First-principles data

According to r²SCAN+rVV10, palladium at the germanium position in α-germanium telluride (remark: this charge state isn't settled) has a Pd–Te nearest-neighbour bond length for charge 0 of 2.79 Å, a displacement of Pd from the lattice site in charge state 0 of 0.13 Å, a Pd–Te nearest-neighbour bond length for charge -1 of 2.76 Å, a displacement of Pd from the lattice site in charge state -1 of 0.12 Å, a Pd–Te nearest-neighbour bond length for charge -2 of 2.79 Å and a displacement of Pd from the lattice site in charge state -2 of 0.11 Å.